When the V_O + 2H defect close to the orthorhombic Hf0.5Zr0.5O2(100)/amorphous SiO2 interface (in the amorphous SiO2, 1.9 Å away from interface 1) is calculated with HISS (remark: one site in one model; the passivant doesn't stay bonded at the defect; the defect moves or rebonds away from this site; the same calculation in HSE06 missed its lab check), the CTL (+4/+2) relative to the o-Hf0.5Zr0.5O2 VBM is 2.44 eV.
We ran HSE06 hybrid DFT on interstitial H near the interface of orthorhombic Hf0.5Zr0.5O2(100) on amorphous Al2O3 (6.5 Å into the orthorhombic Hf0.5Zr0.5O2 from interface 1, bonded to 1 O at charge +1, bonded to 1 Hf + 1 Zr at charge -1) (remark: one site in one model; its depth differs with its charge; this method missed its lab check) and found that its CTL (+1/-1) relative to the o-Hf0.5Zr0.5O2 VBM is 4.03 eV, its E_C − ε(+1/-1) for orthorhombic Hf0.5Zr0.5O2 is 1.54 eV, its +1/-1 CTL referenced to the VBM of amorphous Al2O3 is 3.83 eV and its CTL (+1/-1) depth below the a-Al2O3 CBM is 1.61 eV.